Computed values

Nb<sub>3</sub>BaO<sub>6</sub> [R3m], Ta<sub>Nb</sub> defect, 1 in 9 by PBEsol → energy of substitution -0.05 eV
Ta<sub>3</sub>CN<sub>2</sub> [Cm], (010) face, 7.4 Å film by r2SCAN → work function 4.55 eV
NiCo<sub>2</sub>Fe [I-4m2], (100) face, 7.0 Å film by WC → net magnetization 1.73 μB/atom
Al<sub>3</sub>Ag [C2/m], (100) face, 4.8 Å film by PBEsol (remark: doubtful: the k-mesh, or the interpolation on it, may be too coarse) → average DOS within approximately ±0.2 eV of the Fermi level 0.595 states/eV per atom
In3PAs2 [P3m1], (11-20) surface, 8.6 Å film by PBE → average nearest-neighbor distance 2.604 Å, distance between the top and bottom atomic planes of the slab 7.149 Å, shortest interatomic distance 2.543 Å
calcite-type NaNO<sub>3</sub>, V<sub>N</sub><sup>0</sup> defect, 30-atom cell by r2SCAN → net μ<sub>spin</sub> per cell 1 μ_B, maximum atom-resolved spin moment 0.292 μ_B
Sn<sub>2</sub>Au<sub>3</sub>Mn<sub>3</sub> [Amm2] by MACE-MPA-0 (machine-learned potential) → atomic volume 18.1 Å3/atom
Ti<sub>3</sub>Zr<sub>2</sub>N<sub>5</sub> [R-3m] by r2SCAN → average DOS within approximately ±0.4 eV of the Fermi level 0.375 states/eV per atom